We ran transition-state theory on r2SCAN+rVV10 on bis(acetylacetonato)dicarbonylruthenium adsorbed on a full inhibitor layer of acetic acid (bound by AcOH + OH* → C2H3O2* + H2O; 3.4 per nm²) on amorphous SiO2 with 4.1 OH/nm² (A = 1.45 nm² per cell) (remark: not checked against measurements; crowded by its periodic images; one patch of a glass that a learned potential made; the slab has a lower form; with estimated vibrations) and found that its Ea(molecular desorption, 250 °C) in the Arrhenius rate law is 0.95 eV, its base-10 logarithm of the Arrhenius A factor for non-dissociative desorption in s⁻¹ at 250 °C is 18.7, its decadic logarithm of the molecular desorption rate constant in s⁻¹ at 150 °C is 7.4, its decadic logarithm of the molecular desorption rate constant in s⁻¹ at 250 °C is 9.6 and its decadic logarithm of the molecular desorption rate constant in s⁻¹ at 350 °C is 11.0.